First-principles data

When an In atom (neighbours O at 2.05, 2.07, 2.08, 2.10 and 2.30 Å; nearest metal In at 3.39 Å; 5.14 Å from the defect) at an O vacancy (charge +1; the missing O was bonded to 2 In and 1 Ga; nearest metals In at 1.9 Å, In at 2.0 Å, Ga at 2.1 Å, Ga at 2.9 Å and In at 3.5 Å) in amorphous InGaZnO4 of low density (5.24 g/cm³) is calculated with LAK on r2SCAN geometries (remark: a learned potential made the glass; this form is never the stable one in HSE06), the integrated s spin density within the atom's PAW sphere is 0.002 electrons, the p-projected spin density integrated over the atomic PAW sphere is 0.003 electrons and the atomic d spin population ρ_d within the PAW radius is 0.001 electrons.